Computed values

Ce4PaO10 [No. 139] / DFT (r2SCAN) / worst-axis ρ0λ 471 ×10⁻¹⁶ Ω m² / charge-current spin polarization Pj 100 %
Ca3Au3Ga [No. 12] / DFT (r2SCAN) / worst-axis ρ0λ 38.9 ×10⁻¹⁶ Ω m²
ScHf2Si2 [No. 127] / DFT (r2SCAN) / worst-axis ρ0λ 21.3 ×10⁻¹⁶ Ω m² / charge-current spin polarization Pj 19 %
SrMg2Ir [No. 63] / DFT (r2SCAN) / worst-axis ρ0λ 20.9 ×10⁻¹⁶ Ω m²
Sr2PdAgIn4 [No. 38] / DFT (r2SCAN) / worst-axis ρ0λ 21.9 ×10⁻¹⁶ Ω m²
Ti8C4O3 [No. 12] / DFT (r2SCAN) / worst-axis ρ0λ 23.6 ×10⁻¹⁶ Ω m²
BaCuBiAs [No. 129] / r2SCAN+rVV10 / worst-axis ρ0λ 420 ×10⁻¹⁶ Ω m²
Ti3FeCo2 [No. 123] / DFT (r2SCAN) / worst-axis ρ0λ 13.1 ×10⁻¹⁶ Ω m² / charge-current spin polarization Pj 60 %